Calculated properties

Formula & Symmetry & Functional & Result \\
\hline
Tl2Sc2UTe6 & C2/m & r2SCAN+rVV10 & electrons per atom (filled shells, Tl 6s) 1.9; band centre from the valence band top (filled shells, Tl 6s) -4.90 eV; electrons per atom (filled shells, Tl 6p) 1.1; electrons per atom (filled shells, Sc 3d) 1.7; band centre from the valence band top (filled shells, Sc 3d) -2.09 eV; electrons per atom (filled shells, U 6d) 2.5 \\
orthorhombic WFe₃ & Immm & DFT (r2SCAN) & electrons per atom (filled shells, W 5d) 5.1; band centre from the Fermi level (filled shells, W 5d) -3.32 eV; electrons per atom (filled shells, Fe 3d) 6.7; band centre from the Fermi level (filled shells, Fe 3d) -2.73 eV \\
Ti2Pd4In3 & C2/m & DFT (r2SCAN) & electrons per atom (filled shells, In 5p) 2.3; band centre from the Fermi level (filled shells, In 5p) -3.34 eV \\
tetragonal CaIrSi & P4/nmm & DFT (r2SCAN) & electrons per atom (filled shells, Ir 5d) 8.2; band centre from the Fermi level (filled shells, Ir 5d) -3.63 eV; electrons per atom (filled shells, Si 3p) 3.3; band centre from the Fermi level (filled shells, Si 3p) -3.70 eV \\
Y5Ge3S & P63/mcm & DFT (r2SCAN) & electrons per atom (filled shells, Y 4d) 2.0; band centre from the Fermi level (filled shells, Y 4d) -2.66 eV; electrons per atom (filled shells, Ge 4s) 1.4; band centre from the Fermi level (filled shells, Ge 4s) -8.42 eV; electrons per atom (filled shells, Ge 4p) 3.2; band centre from the Fermi level (filled shells, Ge 4p) -2.15 eV \\
tetragonal Pt₆GaSi & I4̄2m & DFT (r2SCAN) & electrons per atom (filled shells, Pt 5d) 9.0; band centre from the Fermi level (filled shells, Pt 5d) -3.58 eV; electrons per atom (filled shells, Ga 4s) 1.2; band centre from the Fermi level (filled shells, Ga 4s) -7.58 eV; electrons per atom (filled shells, Ga 4p) 2.2; band centre from the Fermi level (filled shells, Ga 4p) -5.01 eV \\
half-Heusler GdAuPb & - & DFT (r2SCAN) & electrons per atom (filled shells, Gd 5d) 2.1; band centre from the Fermi level (filled shells, Gd 5d) -2.75 eV; electrons per atom (filled shells, Gd 4f) 7.1; band centre from the Fermi level (filled shells, Gd 4f) -6.00 eV; electrons per atom (filled shells, Au 5d) 9.5; band centre from the Fermi level (filled shells, Au 5d) -5.36 eV \\
orthorhombic YGa₂Al & Pnma & DFT (r2SCAN) & electrons per atom (filled shells, Y 4d) 2.1; band centre from the Fermi level (filled shells, Y 4d) -2.48 eV; electrons per atom (filled shells, Ga 4s) 1.0; band centre from the Fermi level (filled shells, Ga 4s) -7.38 eV; electrons per atom (filled shells, Ga 4p) 2.3; band centre from the Fermi level (filled shells, Ga 4p) -3.45 eV \\
tetragonal CuMn₂O₄ & I4₁/amd & r2SCAN+U & electrons per atom (filled shells, Cu 3d) 9.4; band centre from the Fermi level (filled shells, Cu 3d) -1.74 eV; electrons per atom (filled shells, Mn 3d) 4.9; band centre from the Fermi level (filled shells, Mn 3d) -4.58 eV; electrons per atom (filled shells, O 2p) 5.1; band centre from the Fermi level (filled shells, O 2p) -4.79 eV \\
orthorhombic Zr₃SnC & Cmcm & DFT (r2SCAN) & electrons per atom (filled shells, Zr 4d) 3.0; band centre from the Fermi level (filled shells, Zr 4d) -2.09 eV; electrons per atom (filled shells, Sn 5s) 1.3; band centre from the Fermi level (filled shells, Sn 5s) -7.99 eV; electrons per atom (filled shells, Sn 5p) 3.0; band centre from the Fermi level (filled shells, Sn 5p) -2.71 eV \\
tetragonal La₂CuAu₃Ge₄ & P4̄m2 & DFT (r2SCAN) & electrons per atom (filled shells, La 5d) 2.1; band centre from the Fermi level (filled shells, La 5d) -2.73 eV; electrons per atom (filled shells, La 4f) 0.2; band centre from the Fermi level (filled shells, La 4f) -1.90 eV; electrons per atom (filled shells, Cu 3d) 9.7; band centre from the Fermi level (filled shells, Cu 3d) -3.04 eV \\
Gd5Y3O12 & I212121 & DFT (r2SCAN) & electrons per atom (filled shells, Gd 5d) 1.2; band centre from the valence band top (filled shells, Gd 5d) -2.04 eV; electrons per atom (filled shells, Gd 4f) 7.1; band centre from the valence band top (filled shells, Gd 4f) -1.84 eV; electrons per atom (filled shells, Y 4d) 1.2; band centre from the valence band top (filled shells, Y 4d) -2.05 eV \\
CsCuPS3 & P21/c & r2SCAN+rVV10 & electrons per atom (filled shells, Cs 5p) 6.0; band centre from the valence band top (filled shells, Cs 5p) -8.17 eV; electrons per atom (filled shells, Cu 3d) 9.8; band centre from the valence band top (filled shells, Cu 3d) -1.62 eV; electrons per atom (filled shells, P 3p) 2.9; electrons per atom (filled shells, S 3p) 4.7 \\
trigonal La₆MgSn₂S₁₄ & P3 & DFT (r2SCAN) & electrons per atom (filled shells, S 3p) 4.7; band centre from the valence band top (filled shells, S 3p) -1.90 eV \\
In3Ga2Sn4 & C2/c & DFT (r2SCAN) & electrons per atom (filled shells, In 5s) 1.3; band centre from the Fermi level (filled shells, In 5s) -4.88 eV; electrons per atom (filled shells, In 5p) 1.7; band centre from the Fermi level (filled shells, In 5p) -3.40 eV; electrons per atom (filled shells, Ga 4s) 1.2; band centre from the Fermi level (filled shells, Ga 4s) -5.90 eV \\
tetragonal Cs₂MoI₂Cl₄ & I4/mmm & r2SCAN+U+rVV10 & electrons per atom (filled shells, Cl 3p) 5.5; band centre from the valence band top (filled shells, Cl 3p) -2.64 eV \\